When an O atom (bonded to 1 Ga and 3 Zn; 2.87 Å from the defect) at an O vacancy holding two H (charge 0; as two H on metals; the missing O was bonded to 1 In, 1 Ga and 1 Zn; nearest metals Ga at 1.8 Å, Zn at 2.2 Å, In at 2.3 Å, Zn at 2.8 Å and Ga at 3.6 Å) in amorphous InGaZnO4 is calculated with HSE06 on r²SCAN geometries (remark: such values missed their lab check; a learned potential made the glass; includes a lasting rearrangement of the glass), the ¹⁷O quadrupole coupling C_Q (eQV_zz/h) is -2.63 MHz.